An ordered monolayer of the thiol C11H25NS (R-SH → RS* + ½ H2, R = 11-aminoundecyl) on Co(0001) (clean surface) was studied in optB88-vdW on rev-vdW-DF2 geometries (remark: not checked against measurements; a small difference, which magnifies errors), where its reaction energy per added molecule (on going from 3.81 to 4.76 per nm², negative if favourable) equals -3.1 eV and its reaction energy per added molecule (on going from 4.76 to 5.44 per nm², negative if favourable) equals -2.9 eV. Within BEEF-vdW on rev-vdW-DF2 geometries, an ordered monolayer of C6H6O (R-OH → RO* + ½ H2, R = phenyl) on W(110) (clean surface) (remark: not checked against measurements; a small difference, which magnifies errors; at one density or more, a ring has leant over, and binds through its carbons) is found to have a reaction energy per added molecule (on going from 3.54 to 4.04 per nm², negative if favourable) of -5.1 eV and a reaction energy per added molecule (on going from 4.04 to 4.72 per nm², negative if favourable) of -0.2 eV. Within BEEF-vdW on rev-vdW-DF2 geometries, an ordered monolayer of the phosphonic acid C4H11O3P (R-PO(OH)2 → RPO3H* + ½ H2, R = butyl) on Pt(111) (clean surface) (remark: not checked against measurements; a small difference, which magnifies errors; at one density or more, includes a rearrangement of the surface) is found to have a reaction energy per added molecule (on going from 4.28 to 5.00 per nm², negative if favourable) of 0.1 eV. Within r2SCAN+rVV10 on rev-vdW-DF2 geometries, an ordered monolayer of the thiol C11H24OS (R-SH → RS* + ½ H2, R = 11-hydroxyundecyl) on Au(111) (clean surface) (remark: not checked against measurements; without the metal adatoms that real thiolates bind; without the herringbone reconstruction; a small difference, which magnifies errors) is found to have a reaction energy per added molecule (on going from 3.92 to 4.58 per nm², negative if favourable) of -1.7 eV and a reaction energy per added molecule (on going from 4.58 to 5.49 per nm², negative if favourable) of -1.1 eV. Within r2SCAN+rVV10 on rev-vdW-DF2 geometries, an ordered monolayer of the thiol C6H6S (R-SH → RS* + H*, R = phenyl, H* on a surface anion) on bare (1-102) surface of α-Al2O3 (remark: not checked against measurements; a small difference, which magnifies errors) is found to have a reaction energy per added molecule (on going from 2.74 to 4.11 per nm², negative if favourable) of -1.1 eV. Within BEEF-vdW on rev-vdW-DF2 geometries, an ordered monolayer of the carboxylic acid C7HF5O2 (R-COOH → RCOO* + ½ H2, R = pentafluorophenyl) on Ru(0001) (clean surface) (remark: not checked against measurements; a small difference, which magnifies errors) is found to have a reaction energy per added molecule (on going from 2.65 to 3.17 per nm², negative if favourable) of -2.1 eV and a reaction energy per added molecule (on going from 3.17 to 3.97 per nm², negative if favourable) of -1.9 eV. Within rev-vdW-DF2, an ordered monolayer of the thiol C7H8S (R-SH → RS* + ½ H2, R = benzyl) on Ag(111) (clean surface) (remark: not checked against measurements; without the metal adatoms that real thiolates bind; a small difference, which magnifies errors) is found to have a reaction energy per added molecule (on going from 3.47 to 3.97 per nm², negative if favourable) of -1.6 eV and a reaction energy per added molecule (on going from 3.97 to 4.63 per nm², negative if favourable) of -1.6 eV. Within rev-vdW-DF2, an ordered monolayer of the phosphonic acid C8H19O3P (R-PO(OH)2 → RPO3H* + H*, R = octyl, H* on a surface anion) on bare rutile GeO2(110) (remark: not checked against measurements; sensitive to the slab's thickness; a small difference, which magnifies errors; at one density or more, not every molecule is bonded to the surface; at one density or more, a proton has passed between the heads, so the equation gives their average form) is found to have a reaction energy per added molecule (on going from 3.74 to 4.20 per nm², negative if favourable) of -1.9 eV. Within rev-vdW-DF2, an ordered monolayer of the thiol C12H23F3S (R-SH → RS* + H*, R = 12,12,12-trifluorododecyl, H* on a surface anion) on unmodified AlN (10-10) surface (remark: not checked against measurements; a small difference, which magnifies errors) is found to have a reaction energy per added molecule (on going from 2.59 to 3.24 per nm², negative if favourable) of -4.2 eV and a reaction energy per added molecule (on going from 3.24 to 4.32 per nm², negative if favourable) of -3.7 eV. An ordered monolayer of the phosphonic acid C12H24F3O3P (R-PO(OH)2 → RPO3H* + ½ H2, R = 12,12,12-trifluorododecyl) on bare Al(111) was studied in r2SCAN+rVV10 on rev-vdW-DF2 geometries (remark: not checked against measurements; a thicker slab binds a little more weakly; a small difference, which magnifies errors), where its reaction energy per added molecule (on going from 3.63 to 4.15 per nm², negative if favourable) equals -3.2 eV and its reaction energy per added molecule (on going from 4.15 to 4.84 per nm², negative if favourable) equals -3.6 eV. Within optB88-vdW on rev-vdW-DF2 geometries, an ordered monolayer of the aminosilane C8H21NSi (O-H* + R-SiMe2(NMe2) → O-SiMe2R* + HNMe2, R = butyl) on hydroxylated rutile SnO2(110), with 4.7 terminal OH and 4.7 bridging OH per nm² (remark: not checked against measurements; sensitive to the slab's thickness; a small difference, which magnifies errors) is found to have a reaction energy per added molecule (on going from 2.33 to 3.11 per nm², negative if favourable) of 0.3 eV. Within r2SCAN+rVV10 on rev-vdW-DF2 geometries, an ordered monolayer of the phosphonic acid C18H39O3P (R-PO(OH)2 → RPO3H* + ½ H2, R = octadecyl) on Cu(110) (clean surface) (remark: not checked against measurements; a thicker slab binds a little more weakly; a small difference, which magnifies errors) is found to have a reaction energy per added molecule (on going from 3.19 to 3.72 per nm², negative if favourable) of -5.0 eV and a reaction energy per added molecule (on going from 3.72 to 4.46 per nm², negative if favourable) of -4.7 eV. Within rev-vdW-DF2, an ordered monolayer of the carboxylic acid C13H23F3O2 (R-COOH → RCOO* + ½ H2, R = 12,12,12-trifluorododecyl) on unmodified TiN (100) surface (remark: not checked against measurements; a small difference, which magnifies errors) is found to have a reaction energy per added molecule (on going from 3.20 to 3.74 per nm², negative if favourable) of -3.4 eV and a reaction energy per added molecule (on going from 3.74 to 4.48 per nm², negative if favourable) of -3.6 eV. Within rev-vdW-DF2, an ordered monolayer of the sulfonic acid C4H10O3S (R-SO3H → RSO3* + ½ H2, R = butyl) on Ir(111) (clean surface) (remark: not checked against measurements; a thicker slab probably binds a little more strongly; a small difference, which magnifies errors) is found to have a reaction energy per added molecule (on going from 3.93 to 4.49 per nm², negative if favourable) of -1.1 eV and a reaction energy per added molecule (on going from 4.49 to 5.24 per nm², negative if favourable) of -0.4 eV.